Task: estimate the r²SCAN result for monoclinic SrAuO$_{2}$ in C2/m.
Answer: lattice constant a 7.089 Å, lattice constant b 9.853 Å and lattice constant c 3.623 Å